DFT-r2SCAN predicts that Mn3B (Cmcm) has a density of 6.77 g/cm³, an energy above competing phases of 18 meV/atom, a cohesive energy of 4.19 eV/atom and a states at Fermi level of 0.23 per eV per atom. DFT-r2SCAN predicts that Pd3CuGa4 (#146) has a density of 9.49 g/cm³, an energy above competing phases of 6 meV/atom, a cohesive energy of 3.96 eV/atom and a states at Fermi level of 0.17 per eV per atom. r²SCAN+rVV10 gives Sc4Se3S2 (#12) a density of 4.27 g/cm³, a cohesive energy of 5.52 eV/atom and a states at Fermi level of 0.371 per eV per atom. DFT-r2SCAN gives Y5Ge6 (Cmmm) a density of 5.95 g/cm³, an energy above competing phases of 45 meV/atom, a cohesive energy of 4.85 eV/atom and a states at Fermi level of 0.38 per eV per atom.